First-principles data

GeSiO4 (space group Pmma)
functional: DFT-PBE
formation energy: -2.14 eV/atom

SrFe₂ZrO₆ (strontium iron zirconium oxide) (space group P4/mmm)
functional: DFT (LDA)
volume: 9.9 Å³/atom

Pd2Se3S (space group P21), +1% uniaxial strain along [010]
functional: rev-vdW-DF2
remark: doubtful
density of states within about 0.4 eV of the Fermi level: 0.253 states/eV per atom

LiAgH₂ (lithium silver hydride) (space group Pmn2₁)
functional: DFT-PBE
static dielectric constant: 9.2

Mo₃WS₆Se₂ (space group Cm)
functional: GFN1-xTB (tight binding)
remark: doubtful: it relaxed to a cell whose proportions differ from the given one's by over 8%
hole mass (harmonic mean over directions): 0.897 m_e
shear modulus (Hill average): 26.85 GPa
Young's modulus (Hill average): 69.00 GPa
Poisson's ratio (Hill average): 0.285

Zr₂Hf₃O₄N (space group R3m)
functional: SevenNet-l3i5 (machine-learned potential)
remark: without LO-TO splitting
highest zone-center phonon: 746 cm-1

ScTeCl, sheet, on the lattice of GaTeCl
functional: DFT (LDA)
calculated smallest direct gap: 1.853 eV

CuMnHf₂F₁₁ (copper manganese hafnium fluoride) (space group C2/m)
functional: PBE+U
lattice constant a: 9.081 Å
lattice constant b: 6.994 Å
lattice constant c: 7.826 Å
β of the conventional cell: 116.9 °

ordered Mg₀.₅Zn₀.₅O (space group Cm), Cm order with 50% unlike pairs
functional: SevenNet-0 (machine-learned potential)
formation energy: -2.07 eV/atom

SnZrSrBaO₆ (space group F4̄3m), +1.6% biaxial strain in the (001) plane, other dimensions held
functional: DFT-PBE
calculated smallest direct gap: 4.062 eV

ZnHg₂S₂Se (space group P3m1), -3% uniaxial strain along [1-100]
functional: Stillinger-Weber (force field)
volume: 24.0 Å³/atom

TiCrN₂ (titanium chromium nitride) (space group P3̄m1)
functional: DFT-PBE
magnetic moment: 0.59 μB/atom

alpha-VSr₂O₄, -1.5% biaxial strain in the (110) plane
functional: optB86b-vdW
magnetic moment: 0.12 μB/atom

Zn₂Ta₂O₇ (zinc tantalum oxide) (space group Fd3̄m)
functional: DFT (LDA)
remark: doubtful: it includes the strain energy of another functional's geometry
formation energy: -2.46 eV/atom

ordered PbSe₀.₅S₀.₅, sheet
functional: HSEsol
calculated band gap: 1.81 eV

intermetallic TaWRu₂ (space group Pmmm)
functional: DFT-PBEsol
bulk modulus: 297 GPa